clean GaAs(001)(2×4)-β2, neutral Zn atom on Ga's site, cell cross-section 2.55 nm² parallel to the surface
functional: r2SCAN+rVV10
remark: a carrier lies partly on the slab's underside
mean length of the Zn atom's bonds to the host (in the second atomic layer (a fourfold site)): 2.49 Å
mean length of the Zn atom's bonds to the host (in the second atomic layer (a threefold site)): 2.39 Å
mean length of the Zn atom's bonds to the host (in the fourth atomic layer): 2.48 Å
mean Zn-host bond distance (Zn in the 6th atomic layer): 2.45 Å